Computed values

Crystal	Theory	d(Pt–O) at the transition state for the bond being cleaved [Å]	Magnitude of the imaginary vibrational wavenumber at the saddle point, slab kept rigid [cm⁻¹]	net Bader charge on the adsorbate in the activated complex [e]	Zero-point energy correction to the forward activation energy [eV]
reaction PtO(Cp)* → Pt(Cp)* + O* on Pt(111)	rev-vdW-DF2	2.39	158	-0.42	-0.03